Computed values

Al4RuFeNi2La2 (space group P-4m2)
functional: MGGAC
net magnetic moment μ: 0.20 μ_B/atom